gaseous SbCl3(thf), name: trichloro(tetrahydrofuran)antimony
functional: ωB97X-D3(BJ)
shortest Sb-Cl distance (center to ligand): 2.337 Å
longest Sb-Cl distance (center to ligand): 2.353 Å
Sb-O distance: 2.663 Å
smallest Cl-Sb-Cl angle: 94 degrees
largest Cl-Sb-Cl angle: 97 degrees
smallest Cl-Sb-O angle: 82 degrees